Calculated properties

## Pd2Y3Zn [P4/mmm]
hybrid DFT (HSE06) results
mean density of states in a window of roughly ±0.4 eV centred on E_F: 0.554 states/eV per atom

## wurtz-stannite Cu2HgS4Si, chromium replacing mercury, site fraction 1/4
DD-PBE0 results
remark: doubtful
calculated max. energy gap near E_F: 1.049 eV

## PtSSi, (100) surface slab, approximately 9 Å thick, with Te on the outermost S sites
MS-B86bl results
calculated direct band gap: 0.182 eV

## Hf6VC7 [C2/m], neutral Hf vacancy (site 3 of 3), 42-atom cell
PBEsol+DMFT results
largest paramagnetic-state d-shell local moment at long times: 0.095 μB
largest instantaneous d-electron local moment: 1.702 μB